{"formula": "zirconium cobalt nitride (Zr6Co2N)", "sg": "#14", "xc": "r²SCAN", "plasma frequency [eV]": 1.68, "rms Fermi velocity [×10⁵ m/s]": 1.65, "resistivity times mean free path [×10⁻¹⁶ Ω m²]": 30.8, "lowest plasma frequency [eV]": 1.50, "highest plasma frequency [eV]": 1.82, "resistivity times mean free path along best axis [×10⁻¹⁶ Ω m²]": 25.7}
{"formula": "Ni-Pd-Zn compound NiPd2Zn9", "sg": "#2", "xc": "r²SCAN", "plasma frequency [eV]": 6.55, "rms Fermi velocity [×10⁵ m/s]": 8.90, "resistivity times mean free path [×10⁻¹⁶ Ω m²]": 10.8, "lowest plasma frequency [eV]": 5.48, "highest plasma frequency [eV]": 7.22, "resistivity times mean free path along best axis [×10⁻¹⁶ Ω m²]": 9.37}
{"formula": "TiNb3Sn2B2", "sg": "P3m1", "xc": "r²SCAN", "plasma frequency [eV]": 4.05, "rms Fermi velocity [×10⁵ m/s]": 4.58, "resistivity times mean free path [×10⁻¹⁶ Ω m²]": 15.8, "lowest plasma frequency [eV]": 3.23, "highest plasma frequency [eV]": 4.41, "resistivity times mean free path along best axis [×10⁻¹⁶ Ω m²]": 13.3}
{"formula": "zirconium vanadium sulfide (Zr2VS4)", "sg": "#12", "xc": "r²SCAN", "plasma frequency [eV]": 2.44, "rms Fermi velocity [×10⁵ m/s]": 3.48, "resistivity times mean free path [×10⁻¹⁶ Ω m²]": 31.3, "lowest plasma frequency [eV]": 1.59, "highest plasma frequency [eV]": 2.87, "resistivity times mean free path along best axis [×10⁻¹⁶ Ω m²]": 24.1}